DFT results

* Mg2AlIn3Se8 [R-3m]: HSE06 V/N 24.9 Å^3/atom
* delafossite LaCuO2: PBEsol+D3(BJ) lowest ω_opt(Γ) (< 0 if imaginary) 111.1 1/cm
* triclinic As4S3O [P1]: r²SCAN+D3(BJ) lowest ω_opt(Γ) (< 0 if imaginary) 53.82 1/cm
* cubic Fr2AgAsCl6 [Fm-3m]: r²SCAN V/N 29.0 Å^3/atom
* K2RhO2F [P-3m1]: PBEsol calculated bandgap 1.28 eV
* rhombohedral Ga2Al3As5 [R3m]: GFN1-xTB (tight binding) elastic constant C44 25.55 GPa, ν_VRH 0.299, calculated Vickers hardness (empirical relation) 4.380 GPa, speed of sound (longitudinal, polycrystalline) 4.809 km s⁻¹, vt (polycrystal) 2.575 km s⁻¹, θD^el 302.9 K
* monoclinic AuInSTe [Cc]: MACE-MPA-0 (machine-learned potential) polycrystalline shear modulus in the Voigt-Reuss-Hill approximation 7.72 GPa, Hill-averaged Young's modulus 19.14 GPa, ν_VRH 0.240, speed of sound (longitudinal, polycrystalline) 1.905 km s⁻¹, vt (polycrystal) 1.114 km s⁻¹, θD^el 116.5 K
* monoclinic Ni10SnSb [C2/m]: HSE06 E_form 0.01 eV per atom
* orthorhombic Ti2CSi [Pmn2_1]: MS1 average DOS within approximately ±0.2 eV of the Fermi level 0.348 states/eV per atom
* rhombohedral Ge3Si2 [R-3m], +3% biaxial strain in the (0001) plane: Tersoff (force field) E_strain 22.57 meV per atom, avg. in-plane stress (+ = tension) 5.338 GPa
* tetragonal MgZn4S5 [I-4]: PET-OMAD-S (machine-learned potential) polycrystalline shear modulus in the Voigt-Reuss-Hill approximation 28.97 GPa, Hill-averaged Young's modulus 76.55 GPa, elastic constant C11 102.5 GPa, elastic constant C12 51.26 GPa, elastic constant C13 59.71 GPa, elastic constant C33 94.96 GPa
* orthorhombic Hf2N2Te [Immm]: TPSS (remark: doubtful) conduction-band effective mass 0.35 m_0
* Sr2LuSbO6 [C2/m]: r²SCAN0 calculated bandgap 6.69 eV
* monoclinic In4AsP3 [Cm], on the lattice of In4SbP3: GFN1-xTB (tight binding) (remark: without LO-TO splitting) highest-frequency Γ mode without LO–TO splitting 310 1/cm
* orthorhombic HfO2 [Pmn2_1], +2.25% shear strain between [100] and [010]: HISS+SOC calculated lowest direct band-gap energy E_dir 6.513 eV; vs measured: unstrained HfO2 (phase not stated): smallest direct gap = 5.9 eV
* tetragonal RbCo2P2 [I4/mmm]: PBEsol lowest ω_opt(Γ) (< 0 if imaginary) 87.61 1/cm
* monoclinic Cd3ZnSe3Te [Cm], at 3 GPa: r²SCAN0 V/N 27.0 Å^3/atom
* orthorhombic BaAg2GaSn [Imm2]: PBEsol lowest ω_opt(Γ) (< 0 if imaginary) 41.62 1/cm, electron-phonon interaction constant lambda 0.832, electron MFP at 300 K 4.998 nm
* rhombohedral CsYIn2I6 [R3]: HSE06 calculated bandgap 2.72 eV
* trigonal PbRuTeO6 [P312], +2% biaxial strain in the (0001) plane, other dimensions held: HSE06 lowest ω_opt(Γ) (< 0 if imaginary) 54.59 1/cm
* MgNbVO2F8 [Cm], +3.6% uniaxial strain along [100], other dimensions held: HSE06+D3(BJ) calculated lowest direct band-gap energy E_dir 4.801 eV, E_strain 3.167 meV per atom, uniaxial stress σ (positive in tension) 1.860 GPa
* tetragonal Hf2N2O [I4/mmm]: CAM-B3LYP calculated lowest direct band-gap energy E_dir 6.375 eV
* orthorhombic Zr2AgGa [Pmm2]: PET-MAD-S 1.6 (machine-learned potential) (remark: doubtful) E_form -0.27 eV per atom
* cubic TiNbMo2 [Fm-3m]: PET-OMAD-S (machine-learned potential) polycrystalline shear modulus in the Voigt-Reuss-Hill approximation 35.23 GPa, Hill-averaged Young's modulus 99.21 GPa, elastic constant C11 260.6 GPa, elastic constant C12 139.1 GPa, elastic constant C44 24.06 GPa, ν_VRH 0.408
* orthorhombic VIr, -1% uniaxial strain along [100]: revTPSS average Fermi velocity 2.850 10⁵ m/s
* tetragonal Rb2MoOBr5 [I4mm]: HSE06 net spin moment 0.11 Bohr magnetons per atom
* rhombohedral CsKBr2 [R-3m]: r²SCAN conduction-band effective mass 0.39 m_0
* tetragonal SrPdAl3 [I4mm]: r²SCAN-L V/N 20.8 Å^3/atom
* tetragonal CuSc2ZrO [P4/mmm]: MACE-MPA-0 (machine-learned potential) B0 109 GPa
* orthorhombic PtNO2F6 [Cmmm], at 6 GPa: r²SCAN+D3(BJ) longest F–neighbour distance in the first coordination sphere 1.890 Å, change in cell volume -13.83 %
* BaLuO6Br [P312]: vdW-DF2 V/N 17.0 Å^3/atom
* triclinic AgAlGeSe3S [P1]: WC V/N 24.0 Å^3/atom